DFT results

PBEsol+D3 gives C4H9N7 (No. 11) (at 4 GPa) (remark: doubtful) a hole eff. mass (directional harmonic avg.) of 7.135 m0.